{"formula": "Li3Fe2As3O12", "sg": "P21/c", "xc": "HSE", "max abs(m) in Fe atomic spheres [μ_B]": 4.07, "max abs(m) in O atomic spheres [μ_B]": 0.10}
{"formula": "NiZnGeO4", "sg": "P4122", "xc": "r2SCAN+U", "convex hull distance ΔE_hull [meV atom⁻¹]": 0.0, "D_calc [g/cm³]": 6.06}
{"formula": "Ca5O14P3", "sg": "P63/m", "xc": "r²SCAN", "total magnetic moment per atom [Bohr magnetons per atom]": 0.05}
{"formula": "Y3Fe2Al3O12", "sg": "Ia-3d", "xc": "r2SCAN+U", "n-type DOS effective mass [m_0]": 28, "300 K effective density of conduction-band states N_C [cm⁻³]": 3.7e+21, "energy distance to the next-lowest conduction band with the same spin orientation [eV]": 0.00, "effective mass of holes [m_0]": 12, "hole DOS mass m_dh [m_0]": 13, "valence band effective density of states N_v at 300 K [cm⁻³]": 1.1e+21}